Compound, System, Method, Remark, Result
a-SiO₂ with an OH site density of 4.1 sites/nm², "reaction [C2H3O2]* + Ru(dmbd)(CO)3 → [C2H3O2]Ru(dmbd)(CO)2* + CO (Ru(dmbd)(CO)3 = tricarbonyl(2,3-dimethylbutadiene)ruthenium) at a full inhibitor layer of acetic acid (bound by AcOH + OH* → C2H3O2* + H2O; 3.4 per nm²), 1.45 nm² cell, gas at 10 Pa", transition-state theory on optB88-vdW//r2SCAN+rVV10, not checked against measurements; an unconfirmed saddle; one patch of a glass that a learned potential made; the slab has a lower form; with estimated vibrations, "log₁₀ of the net reaction rate per surface site (s⁻¹) at 150 °C, side reactions ignored -8.9; log₁₀ of the net reaction rate per surface site (s⁻¹) at 250 °C, side reactions ignored -7.3; log₁₀ of the net reaction rate per surface site (s⁻¹) at 350 °C, side reactions ignored -6.2"
conversion of singlet octahedral [Sb(OH)₅(H₂O)] to singlet trigonal bipyramidal [Sb(OH)₅] in aqueous solution, balanced by liquid water, r2SCAN-D4/SMD//B3LYP-D4 with no outer waters, not checked against measurements, ΔG° at 25 °C 16.6 kJ/mol
pair of neutral As and Zr atoms in vacuum, "lowest electronic state found, relative to the separate atoms", scalar-relativistic ωB97M-V, not checked against measurements, interatomic potential at 0.3 Å 8395.2 eV; interatomic potential at 0.35 Å 5668.4 eV; interatomic potential at 0.4 Å 3919.4 eV; interatomic potential at 0.45 Å 2812.4 eV; interatomic potential at 0.5 Å 2087.5 eV; interatomic potential at 0.6 Å 1117.4 eV
gas-phase oxidative addition MoCp2 + H2 → MoH2Cp2, -, ωB97X-D3(BJ), -, "first reactant's Hirshfeld charge on molybdenum 0.36 e; r_H–H (reacting bond, reactant 2) 0.76 angstrom; H–H Mayer BO (reacting bond of reactant 2) 1.00"
freestanding 2H-phase MoS₂ monolayer with one Mo atom replaced by Re under 4% in-plane biaxial tension, -, DFT-HSE06, depends on the cell's size; such values missed their lab check, trap level E_t − E_v (+/0) 0.73 eV; trap depth E_c − E_t (+/0) 0.56 eV; vacuum-referenced (+1/0) charge transition level -5.43 eV
gas-phase dissociative electron attachment e⁻ + ZnMe(OiPr) → ZnMe⁻ + OiPr, -, PBE0-D3(BJ)//ωB97X-D3(BJ), not checked against measurements, 0 K thermochemical threshold energy 2.87 eV
dissociation of adsorbed CH₃CH₂OH into adsorbed CH₂CH₂OH and H on Cl-precovered Rh(111) (6.0 Cl atoms per nm²), 1.01 nm² cell, RPBE//rev-vdW-DF2, -, "intrinsic activation energy of the surface step, from the adsorbed reactant 1.29 eV; E_a,rev (from separately adsorbed products) 0.44 eV; change in transition-state energy from the clean surface, with both energies relative to the gas 0.33 eV"
F interstitial in amorphous In-Ga-O (In:Ga = 1:5), "at a site where it rests at charge -1 as a fluoride ion, with F bonded to Ga at 1.95 Å, In at 2.16 Å, Fermi level at the conduction band minimum, against ½F2", HISS, a learned potential made the glass; not checked against measurements; one site in one model, "defect formation energy, q = -1 -4.35 eV"